Simulation summary

RPBE//rev-vdW-DF2 gives CCCC* dissociation into CCC* and C* on Ir(111) an activation energy from the adsorbed reactant of 1.10 eV. optB88-vdW//rev-vdW-DF2 gives the splitting of surface-bound SiH<sub>2</sub>SiH<sub>2</sub> into 2 surface-bound SiH<sub>2</sub> fragments on silicon-terminated NiSi<sub>2</sub>(111) (remark: the same calculation in rev-vdW-DF2 missed its lab check) an activation energy from the adsorbed reactant of 1.16 eV. optB88-vdW//rev-vdW-DF2 predicts that N(CH<sub>3</sub>)<sub>3</sub> loss from AlH<sub>3</sub>(N(CH<sub>3</sub>)<sub>3</sub>)* to give AlH<sub>3</sub>* + N(CH<sub>3</sub>)<sub>3</sub>* on copper (111) (remark: the same calculation in rev-vdW-DF2 missed its lab check; it probably has a faster way to split) has an activation energy from the adsorbed reactant of 0.73 eV and an energy of the activated complex relative to the reactant in the gas phase of -0.79 eV. r²SCAN+rVV10//rev-vdW-DF2 predicts that the reaction cyclo[CH(Si)CHCHCHCH]* → (Cp)* + Si* on Si-terminated PtSi(011) (axes b < a < c) (remark: the same calculation in rev-vdW-DF2 missed its lab check) has an activation energy from the adsorbed reactant of 0.81 eV. optB88-vdW//rev-vdW-DF2 gives the reaction Co(Cp)* → Co* + (Cp)* on Co/Si-terminated CoSi2(110) (remark: the same calculation in rev-vdW-DF2 missed its lab check) an activation energy from the adsorbed reactant of 0.29 eV. r²SCAN+rVV10//rev-vdW-DF2 predicts that the bond-breaking step MoCl<sub>4</sub>* → MoCl<sub>3</sub>* + Cl* on silicon-precovered molybdenum (110), 10.7 Si nm⁻² (surface cell area 1.12 nm²) (remark: the same calculation in rev-vdW-DF2 missed its lab check on clean surfaces' barriers) has an activation energy from the adsorbed reactant of 0.19 eV, an energy of the activated complex relative to the reactant in the gas phase of -2.28 eV and a ΔΔE_TS (covered − clean, each vs. gas phase) of 3.45 eV. rev-vdW-DF2 gives the reaction Mo(NH3)(CO)2* → Mo(NH2)(CO)2* + H* on Mo/N-terminated β-Mo2N(001) (remark: this method missed its lab check; the surface itself rearranges) an activation energy from the adsorbed reactant of 1.09 eV. optB88-vdW//rev-vdW-DF2 gives Ta(NH<sub>3</sub>)Br<sub>3</sub>* → Ta(NH<sub>3</sub>)Br<sub>2</sub>* + Br* on the N-terminated ε-TaN(10-11) surface (remark: the same calculation in rev-vdW-DF2 missed its lab check) an activation energy from the adsorbed reactant of 0.16 eV. r²SCAN+rVV10//rev-vdW-DF2 gives the splitting of surface-bound HF into fluorine and hydrogen adatoms on the (0001) face of ruthenium already carrying 3.9 CO per square nanometer (surface cell area 1.02 nm²) (remark: the same calculation in rev-vdW-DF2 missed its lab check on clean surfaces' barriers) an activation energy from the adsorbed reactant of 0.55 eV and a reverse reaction barrier with respect to separately adsorbed products of 1.26 eV. rev-vdW-DF2 predicts that the Al(CH<sub>3</sub>)<sub>3</sub>Cl* fragmentation step giving Al(CH<sub>3</sub>)<sub>2</sub>Cl* + CH<sub>3</sub>* on an Co(0001) slab (remark: this method missed its lab check; a bond is so stretched that an adsorbate may be little more than its pieces; a reactant or product has no intact minimum) has an activation energy from the adsorbed reactant of 0.04 eV. RPBE//rev-vdW-DF2 predicts that *SiH<sub>3</sub>Cl → *SiH<sub>3</sub> + *Cl on the Co/Si-terminated CoSi(100) facet (remark: it probably has a faster way to split) has an activation energy from the adsorbed reactant of 0.38 eV and an energy of the activated complex relative to the reactant in the gas phase of -0.36 eV. optB88-vdW//rev-vdW-DF2 predicts that the reaction Mo((CH3)3CN)2* → Mo(CH3C(CH2)(CH3)N)((CH3)3CN)* + H* on Si-terminated hexagonal MoSi2(10-11) (remark: the same calculation in rev-vdW-DF2 missed its lab check) has an activation energy from the adsorbed reactant of 1.44 eV. RPBE//rev-vdW-DF2 gives *Hf(NH<sub>2</sub>)Cl → *Hf(NH<sub>2</sub>) + *Cl on the Hf/N-terminated HfN(100) facet (remark: the program warned about an electronic state) an activation energy from the adsorbed reactant of 1.13 eV. optB88-vdW//rev-vdW-DF2 predicts that the reaction Al(dmap)Cl* → AlCl* + dmap* on Al-terminated θ-CuAl2(001) (dmap: 1-dimethylamino-2-propoxide) (remark: the same calculation in rev-vdW-DF2 missed its lab check; DFT didn't follow the whole path) has an activation energy from the adsorbed reactant of 1.16 eV. r²SCAN+rVV10//rev-vdW-DF2 predicts that splitting of RhCl(CO)<sub>2</sub>* into RhCl(CO)* and CO* on the (111) face of rhodium with preadsorbed oxygen at 6.0 × 10¹⁴ cm⁻² (surface cell area 1.01 nm²) (remark: the same calculation in rev-vdW-DF2 missed its lab check on clean surfaces' barriers; the barrier may be too high, as the path starts above the reactants' lowest state; the slab's lower magnetic state isn't used) has an activation energy from the adsorbed reactant of 0.27 eV, an energy of the activated complex relative to the reactant in the gas phase of -2.68 eV and a ΔΔE_TS (covered − clean, each vs. gas phase) of 1.15 eV. optB88-vdW//rev-vdW-DF2 predicts that the reaction SiBrCl2* → SiBrCl* + Cl* on Si-terminated C49-TiSi2(021) (axes a < c < b) (remark: the same calculation in rev-vdW-DF2 missed its lab check; the saddle has no imaginary mode on a rigid slab; the barrier may be too low, as DFT didn't follow the whole path) has an activation energy from the adsorbed reactant of 0.46 eV.